Calculated properties

r2SCAN+rVV10 gives an N atom (in C9H24HfN3; bonded to 2 C and Hf, and to Al of the surface; one of 2 alike) of reacted Hf(NEtMe)4 (split into C9H24HfN3 (on Al and N) and C3H8N (on Al)) on bare AlN(10-10) (coverage 0.59 per nm²) (remark: other products may be lower) a N-C bond length (min) of 1.47 Å, a N-C bond length (max) of 1.48 Å, an interatomic distance between bonded N and Hf atoms of 2.35 Å, a d(N–Al_surf) of 1.92 Å and a height relative to the topmost heavy atom of the surface before adsorption of 1.9 Å. HSE06 on r2SCAN geometries gives a Ga atom (bonded to 4 O; 3.29 Å from the defect) at interstitial H (charge +1; as a hydroxyl; nearest metals Zn at 2.3 Å, Zn at 2.4 Å, Ga at 2.6 Å, Zn at 2.7 Å and Zn at 3.1 Å) in amorphous GaZnO_x (Ga/Zn = 1/2) (remark: such values missed their lab check; a learned potential made the glass; includes a lasting rearrangement of the glass) a gallium-71 quadrupolar coupling C_Q of 25.8 MHz. HSE gives a Ga vacancy near the interface of SiO2 on the polar faces of GaN (3.3 Å into the GaN from interface 1, the Ga face, (0001), of GaN against SiO2, at a site bonded to 4 N) (remark: one site in one model; this method missed its lab check) an isotropic 14N hyperfine splitting constant of the atom bearing the most spin density, in the -1 charge state of 18.3 MHz. r2SCAN+rVV10//rev-vdW-DF2 gives CH2CO(ads) → CH2(ads) + CO(ads) on mixed-terminated (Al/Ru) RuAl(110) (remark: the same calculation in rev-vdW-DF2 missed its lab check; the saddle is mainly another motion than the bond's breaking; the slab's lower magnetic state isn't used) a barrier height from the adsorbed reactant to the transition state of 0.70 eV and a transition-state energy referenced to the vapour-phase reactant of -1.67 eV. optB88-vdW//rev-vdW-DF2 gives N(CH3)2(a) → CH3NCH2(a) + H(a) on Al-terminated Al3Ta(110) predosed to a coverage of 8.6 O atoms/nm² (lateral cell area: 1.4 nm²) (remark: the same calculation in rev-vdW-DF2 missed its lab check on clean surfaces' barriers; the layer has a lower arrangement that the search missed; the surface itself rearranges; counts from the reactant's rearranged layer; the search may have missed a lower arrangement of the layer) a difference in gas-referenced transition-state energy between the covered and clean surfaces (covered − clean) of -0.42 eV. HSE gives a Na atom occupying a Sc lattice site in cubic Sc2O3 [Ia-3, #206] (at the 8a Wyckoff position with 6 O nearest neighbours, average distance 2.12 Å) (remark: a charge may not be stable; the carriers may be the host's own; the host's gap may be too narrow) a (+/2+) CTL above the VBM of 0.59 eV, a (+/2+) CTL below the CBM of 5.12 eV, a (0/+) CTL above the VBM of 0.61 eV and a (0/+) CTL below the CBM of 5.10 eV. r2SCAN+rVV10 predicts that the band of the Hf-N stretch of NH bonded to three Hf (mixed with the bend of NH bonded to three Hf; the higher in wavenumber of 2 such; one mode per cell) at the reacting site after the step N-H* + HfCl4 → N-HfCl3* + HCl on aminated monoclinic HfO2(001), with 3.8 bridging NH2 and 3.8 bridging OH per nm² (1.1 nm² cell) (remark: the product may have lower forms) has an average length of the bonds undergoing the stretching vibration of 2.072 Å, an interatomic force constant along the bond axis, from the Cartesian Hessian of 11.3 eV/Å² and an assigned motion's contribution to the vibrational band of 38 %. G0W0@ωB97X-D3(BJ)//ωB97X-D3(BJ) gives gaseous PtOF2 (name: difluorooxoplatinum) (remark: not checked against measurements) an IE of occupied level 7, numbered from the top with degenerate levels merged of 14.5 eV, an IE of occupied level 8, numbered from the top with degenerate levels merged of 14.9 eV, an IE of occupied level 9, numbered from the top with degenerate levels merged of 15.1 eV, an IE of occupied level 10, numbered from the top with degenerate levels merged of 15.4 eV, an IE of occupied level 11, numbered from the top with degenerate levels merged of 16.0 eV and an IE of occupied level 12, numbered from the top with degenerate levels merged of 16.5 eV. rev-vdW-DF2//r2SCAN+rVV10 predicts that the reaction Hf* + NH3(g) → Hf(NH3)* at a top Hf atom (originally bonded to 6 F; already out on the surface, 6.3 Å from its lattice site) on F-covered monoclinic HfO2(-111), 18.3 F atoms/nm² (reconstructed surface, 1.31 nm² cell) (remark: not checked against measurements; the surface has many rebuilt forms, and lower ones may exist; the surface is metastable, as it has a lower form) has a reaction energy of the ligand's uptake of -1.24 eV. CCSD(T)//ωB97X-D3(BJ) predicts that the gas-phase ion-pair formation e⁻ + Fe(CO)2(NO) → Fe(CO)(NO)⁻ + CO⁺ + e⁻ (remark: not checked against measurements; some of this molecule's thresholds have a large triples correction) has a 0 K thermochemical threshold energy of 14.05 eV. r2SCAN on r2SCAN+rVV10 geometries gives an F atom (bonded to 3 Pd of the surface; one of 2 alike) of reacted XeF2 (split into Xe (on Pd) and 2 × F (on Pd)) on bare (111)-oriented palladium surface (θ = 0.95 nm⁻²) (remark: other products may be lower) a ground-state Bader charge of F of -0.63 e, a Bader atomic charge q(F) in the core-hole final state, hole charge counted of -0.05 e and a core-hole-induced increase in the adsorbate's Bader electron count (overestimates CT) of 0.44. r2SCAN ΔSCF predicts that the O atom (of those within 4 Å) whose 1s level changes most at an O vacancy (charge 0) in InGaZnO4 (amorphous, low density, 5.53 g/cm³) (remark: not checked against measurements; a learned potential made the glass; some sites may ionize in a larger cell; some sites include a lasting rearrangement of the glass) has an average O 1s binding energy shift of 32 sites with respect to the O average in the defect-free film of -0.09 eV, an E_b(O 1s, lowest of 32 sites) − E_b(O 1s, defect-free film mean) of -1.12 eV, an O 1s core-level binding energy shift relative to the O average in the defect-free film (maximum over 32 sites) of 1.25 eV, a 1-sigma scatter of the oxygen 1s core-electron binding energy shift (ΔCEBE) across 32 sites of 0.55 eV and an average O 1s BE shift for the 5 sites with 2 In and 1 Ga nearest neighbors (vs. the O mean in the defect-free film) of -0.20 eV. r2SCAN-D4/SMD//B3LYP-D4 predicts that the aqueous oxidation of the Si-Si bond of Si(OH)-Si at a corner of a ten-atom cage cut from silicon and capped with H, as on a (111) face (a cluster model of silicon) by peracetic acid with HF (3 further explicit waters, etchant at 1 mol/L, its parts already together, multistep oxidation) (remark: this method missed its lab check) has a G_rel of the reactant complex (RC) at 25 °C, with the infinitely separated reactants set to zero of 13.6 kJ/mol, a Gibbs activation energy ΔG‡ of TS1 measured from the separate reactants (2 H transfers with formation of the Si-O bond, 25 °C) of 67.3 kJ/mol, a relative Gibbs energy of the intermediate adduct (25 °C, separated reactants taken as zero) of 57.6 kJ/mol, a Gibbs free energy of TS2 (Si–O bond formation, Si–Si and O–O bond cleavage) relative to the separated reactants at 25 °C of 49.5 kJ/mol and a relative Gibbs energy of the post-reaction complex (25 °C, separated reactants as zero) of -471.8 kJ/mol. HSE06 ΔSCF on r2SCAN+rVV10 geometries gives an O atom (bonded to H and C, and to Si of the surface) of intact adsorbed MeOH on bare Si(111), with adatoms and rest atoms (2×2) (θ = 0.65 nm⁻²) (remark: not checked against measurements; the real surface's full reconstruction is left out; less sure, as electrons probably drifted into a level that the hole pulls down) an O 1s core-level shift relative to O bonded to H and C in gas-phase methanol of 0.80 eV. RPBE on rescaled r2SCAN geometries gives O_i diffusion in zirconium disilicide [Cmcm] (remark: not checked against measurements; an unconverged hop may be higher) a classical (010) in-plane migration barrier (no ZPE) of 0.66 eV and an activation energy for migration in the (010) plane including r2SCAN zero-point energy of 0.64 eV. GGA-PBEsol gives the band of the antisymmetric Si-C stretch of CH3 bonded to Si (mixed with the rock of CH3 bonded to Si; one mode per cell) at the reacting site after the step O-H* + SiMe3(NMe2) → O-SiMe3* + HNMe2 on α-cristobalite SiO2(101) surface with 4.9 single silanol groups per nm² (A_cell = 1.6 nm²) (remark: such values missed their lab check in r2SCAN+rVV10; the product may have lower forms; less sure, as it couples to atoms that were held) a harmonic vibrational wavenumber ν̃ of 674 cm⁻¹. binary-encounter-Bethe (BEB) theory on G0W0 levels//ωB97X-D3(BJ) gives gaseous SiMeI (name: iodo(methyl)silicon) (remark: not checked against measurements) a Maxwell-averaged electron ionisation rate coefficient ⟨σv⟩ at T_e = 2 eV of 7.7e-16 m³/s, a Maxwell-averaged electron ionisation rate coefficient ⟨σv⟩ at T_e = 3 eV of 5.1e-15 m³/s, a Maxwell-averaged electron ionisation rate coefficient ⟨σv⟩ at T_e = 5 eV of 2.7e-14 m³/s and a Maxwell-averaged electron ionisation rate coefficient ⟨σv⟩ at T_e = 10 eV of 1.2e-13 m³/s. r2SCAN on HSE06 geometries gives F on O's site next to a vacancy of Zr in ZrSiO4 [I41/amd] (charge 0, spin 1/2, about C1 symmetry, nucleus: Zr with 8 O at 1.98 to 2.41 Å, 2.41 Å from the atom with the most spin) (remark: this charge is never the stable one; the isotropic part lacks core polarization; in a test radical the isotropic part was over 25% off the all-electron value) a Zr-91 spin-dipolar hyperfine constant A_dip (A∥ = A_iso + 2A_dip) of 0.38 MHz. DD-PBE0 on HSE06 geometries gives Y on La's site next to interstitial H in hexagonal La2O3 [P-3m1] (charge 0, spin 1/2, about Cs symmetry, nucleus: Y with 7 O at 2.24 to 2.74 Å, part of the defect, 4.8 Å from the atom with the most spin) (remark: this charge is never the stable one) a site spin magnetisation (Voronoi-cell integration) of 0.002 electrons. LC-ωPBE-D3(BJ)/SMD//B3LYP-D4 predicts that the aqueous cleavage of the Si-Ge bond of SiF3-Ge(SiH3)3 (a cluster model of SiGe) by OH⁻ (3 further explicit waters, etchant at 1 mol/L, an alternative to the lowest path found, associative path) (remark: this method missed its lab check; rough, as a constrained structure stands in for a saddle; ωB97M-V's barriers for Ge and SiGe are far above those from measured etch rates) has a Gibbs energy of activation at 25 °C taken as the largest increase from the reactants or any preceding minimum of 46.1 kJ/mol. HSE gives an O vacancy near the interface of SiO2 on Si0.75Ge0.25(110) at the in-plane lattice constant of Si (depth 2.6 Å in a-SiO2 from interface 2, 2-fold Si-coordinated site, E_F = E_V(Si0.75Ge0.25), O2 molecule as reference) (remark: one site in one model; its rebonding leaves an atom further out short of a bond; not checked against measurements) a formation energy (q = +2) of 6.34 eV. PBEsol + non-self-consistent spin-orbit coupling on rescaled r2SCAN geometries gives an unsupported 0.39-nm-thick nanosheet with (111) faces, made of tantalum(IV) carbide [Fm-3m] (thickness 3 atomic layers, two Ta-terminated surfaces, T = 300 K, I ∥ [1-21]) (remark: not checked against measurements) a ballistic conductance per unit width of 4.74 G₀/nm, a Sharvin conductance per unit area of 0.955 ×10¹⁵ S/m², a ballistic conductance per unit area normalised by its bulk value of 0.859 and a relative conductivity σ/σ_bulk (constant-τ approximation, same τ for both) of 0.309. r2SCAN with a full core hole predicts that an O atom (neighbours Ga at 1.89 Å (which has 4 O), Zn at 2.01 Å (4 O), Zn at 2.03 Å (5 O), In at 2.12 Å (6 O)) in amorphous In-Ga-Zn-O (In:Ga:Zn = 1:1:2) (pristine structure from quench run 6, 1 eV line broadening, absolute energy scale set by the measured peak of ZnO) (remark: such values missed their lab check; a learned potential made the glass) has a leading-edge position of the O K-edge XAS at σ_abs = 0.25 Mb of 532.26 eV, a centroid energy of the O K-edge absorption spectrum between 528 and 548 eV of 538.85 eV, a position of the 1st of 2 absorption peaks at the O K edge of 536.0 eV and an energy of the 2nd of 2 peaks in the O K-edge XANES of 542.9 eV. harmonic transition-state theory on rev-vdW-DF2 gives the step with initial state cyclo[C(CH3)(NCH3)N(CH3)Si]* and final state SiC(CH3)(NCH3)2* on Ni (111) (remark: this method missed its lab check on barriers; a bond is so stretched that an adsorbate may be little more than its pieces; probably too high; only an estimate, as no saddle converged; further bonds break past the saddle) a log10 k_fwd (s⁻¹) at 200 °C of 0.1, a log10 k_fwd (s⁻¹) at 300 °C of 2.4 and a log10 k_fwd (s⁻¹) at 400 °C of 3.9.